Calculated properties

MS-PBEl predicts that SrCaPt6Ga4 [P6/mmm] has a cell volume per atom of 17.9 Å³/atom. r2SCAN gives neutral V_O (2-fold site) in BaTl2Cr2O8 [R-3m] (supercell size: 26 atoms) a calculated widest DOS gap near the Fermi level EF of 0.932 eV and a calculated HOMO-LUMO gap of 0.839 eV. PBEsol gives MgSe2(001) [C2/m] (thickness t = 9.7 Å) a surface energy γ of 0.45 J m-2. r2SCAN gives SrGaTaO5(110) [C2/c] (thickness t = 10.4 Å) a calculated minimum direct band gap of 4.306 eV. M06-SX predicts that neutral V_O (site 2 of 4) in ZnAl4O7 [C2/c] (supercell size: 48 atoms) has a calculated widest DOS gap near the Fermi level EF of 4.598 eV and a calculated HOMO-LUMO gap of 4.598 eV. HSE06 predicts that the (001) surface of Pt2Ni [I4/mmm] (16.5 Å film) has a calculated Eg of 0.00 eV. HISS predicts that CsCl-type RuSi [Pm-3m] has a mean density of states in a window of roughly ±0.4 eV centred on EF of 0.101 states/eV per atom. LDA predicts that the (100) surface of TaNb2Ru5 [Pbam] (13.5 Å film) (remark: doubtful: it includes the strain energy of another functional's geometry) has a surface energy γ of 3.39 J m-2. HSE06 gives VPd3Cu2 [P4/mmm] (remark: doubtful: it includes the strain energy of another functional's geometry) a formation enthalpy of -0.22 eV/atom. MS0 gives the (100) surface of MgZn2Te3 [I-4m2] (6.5 Å film) an ionization potential (IP) of 5.49 eV. r2SCAN gives Ru_Al in delafossite silver aluminate [R-3m] (1 out of 7) a net spin magnetic moment per cell of 1 Bohr magnetons and a maximum atom-resolved spin moment of 0.849 Bohr magnetons. HSE06 gives PtPd2Ge4(11-20) [R-3m] (thickness t = 9.8 Å) a workfunction of 4.71 eV.